ordered GaTeBr0.5I0.5 [No. 8], neutral antisite I on the Br sublattice, 36-atom cell, chemical potentials of the pure elements | PET-OMat-S+D3(BJ) (machine-learned potential) | formation energy E_f 0.38 eV
half-Heusler HoNiBi | LDA | average DOS within approximately ±0.2 eV of the Fermi level 5.860 states/eV per atom | average band velocity magnitude at EF 0.311 10⁵ m/s | degree of spin polarisation around EF -96.39 % | maximum local spin moment 3.634 μ_B
Al1 Li1 O6 Si2 [No. 21], neutral vacant O site (2-fold site), 40-atom cell, chemical potentials of the pure elements | HSE06 | formation energy E_f 6.03 eV
(0001)-oriented Cs1 Mo3 S3 surface [No. 176], thickness t = 8.8 Å | PBEsol | ionisation energy 4.20 eV
Ge1 N2 Sc3 [No. 194], neutral vacant Sc site (3-fold site), 36-atom cell, chemical potentials of the pure elements | r2SCAN | formation energy E_f 3.96 eV
Rb2Zn2OS2 [C2/m], neutral Zn vacancy, 28-atom cell, from the pure elements | r2SCAN+D3(BJ) | formation energy E_f 4.51 eV
Cu1 O7 P2 Zn1 [No. 5], O-site N (site 1 of 4), 1/28 substitution | BEEF-vdW | theoretical largest eigenvalue gap in the neighborhood of the Fermi level 2.978 eV | theoretical E_LUMO − E_HOMO 0.238 eV
Ag5 Cu1 [No. 8] | MEAM (force field) | Voigt–Reuss–Hill shear modulus 34.97 GPa | Young's modulus E in the Hill approximation 95.46 GPa | νH 0.365 | isotropic aggregate VP 3.972 km s⁻¹ | aggregate shear-wave velocity VS 1.833 km s⁻¹ | Debye temperature from elastic constants 243.8 K
Au3 Si2 Sr1 [No. 12] | PBEsol | K0 94 GPa
Ta5Cu [C2/m], (110) surface, 12.8 Å film | r2SCAN+SOC | work function Φ 3.86 eV
(11-20)-oriented ordered Al0.5Ga0.5N surface [No. 156], thickness t = 4.7 Å | rSCAN | ionisation energy 5.69 eV
ordered PtSe1.8Te0.2 [No. 8], isolated sheet, 1L | BEEF-vdW | theoretical energy gap 1.05 eV
(0001)-oriented Nb5 Ta2 surface [No. 166], thickness t = 19.9 Å | r2SCAN+SOC | work function Φ 3.94 eV
VMo3 [Fm-3m] | PBEsol | K0 263 GPa
(1 0 0)-oriented Ag2 Si2 Yb1 surface [No. 139], thickness t = 8.3 Å | r2SCAN | mean NN distance 2.541 Å | film thickness t from the outermost nuclear positions 6.394 Å | separation of the closest pair of atoms 2.247 Å
Cs3 F1 O4 Te1 [No. 215], neutral interstitial F, 36-site supercell | PBEsol | net μ_spin per cell 1 μ_B | maximum local spin moment 0.492 μ_B
Pt8Pd [I4/mmm], (110) surface, 17.6 Å film | r2SCAN+SOC | work function Φ 5.66 eV
ordered W0.5Mo0.5Ge0.25Si1.75 [No. 8], neutral vacant W site (next to 2 Ge and 8 Si), 36-atom cell, chemical potentials of the pure elements | rSCAN (remark: doubtful: it includes the strain energy of another functional's geometry) | formation energy E_f 3.04 eV
Co1 Ni4 Pt2 [No. 160] | SevenNet-l3i5 (machine-learned potential) | wavenumber of the lowest-lying optical phonon at the Brillouin zone centre (negative if imaginary) 42.37 1/cm
YSc7 [Fm-3m], neutral O interstitial, 32-atom cell | r2SCAN | maximum change in position of a host atom 0.107 Å
ordered Ga0.25Al0.75As0.5P0.5 [No. 6], neutral antisite P on the Al sublattice (site 3 of 3), 32-atom cell, chemical potentials of the pure elements | PET-OMat-S (machine-learned potential) | formation energy E_f 2.87 eV
HfO2 [Pbcn] | HSE06 | theoretical min. direct gap 6.456 eV; vs lab value: HfO2 (phase not stated): smallest direct gap = 5.9 eV
ZrCoCu2 [Fmmm] | EAM (force field) (remark: doubtful: it relaxed to a cell whose proportions differ from the given one's by over 8%) | single-crystal elastic constant C44 55.50 GPa | νH 0.412 | isotropic aggregate VP 4.426 km s⁻¹ | aggregate shear-wave velocity VS 1.709 km s⁻¹ | Debye temperature from elastic constants 242.1 K
ordered Mg0.5Zn1.5LaAl2 [No. 21] | r2SCAN | unit-cell parameter a 6.130 Å | lattice parameter b 6.136 Å | lattice constant c 11.06 Å
Li4ZnCdGe2S8 [Amm2] | PBEsol (remark: doubtful: it relaxed to a cell whose proportions differ from the given one's by over 8%) | average volume per atom 20.3 A^3/atom
monoclinic V6C5 [C2/m], neutral C vacancy (site 2 of 3), 33-atom cell | r2SCAN | mean outward NN displacement Δr around the defect 0.064 Å | maximum change in position of a host atom 0.083 Å
Bi2 O9 Si3 [No. 176], Bi-site Nb, 1/4 substitution | PBEsol | net μ_spin per cell 1.998 μ_B | maximum local spin moment 1.298 μ_B
(0 1 0)-oriented Ru3 Sc2 Si3 Ti1 surface [No. 38], thickness t = 5.8 Å | r2SCAN | mean NN distance 2.499 Å | film thickness t from the outermost nuclear positions 4.567 Å | separation of the closest pair of atoms 2.354 Å
TiPtPdAu [I-4m2], (100) surface, 5.9 Å film | EAM (force field) | surface energy 1.45 J m⁻²
Hf1 Se10 Sn4 [No. 164] | SevenNet-0+D3(BJ) (machine-learned potential) (remark: doubtful: it relaxed to a cell whose proportions differ from the given one's by over 8%) | formation enthalpy -0.60 eV/atom
Pd1 Ti5 [No. 65] | EAM (force field) | Voigt–Reuss–Hill shear modulus 29.73 GPa | Young's modulus E in the Hill approximation 82.69 GPa | νH 0.391
CsAu2F7 [C2/c], (001) surface, 12.6 Å film | HSE06 | theoretical min. direct gap 4.146 eV